| Crystal | Symmetry | System | Theory | Remark | Result |
|---|---|---|---|---|---|
| Al4PAs2Sb | I-42m, no. 121 | - | r2SCAN | - | electron effective mass m* 0.26 m0 |
| Al4CuNi2Co | P4mm, no. 99 | neutral V(Cu), 32-atom supercell | r2SCAN | doubtful | total spin moment ms of the cell 2.553 μB |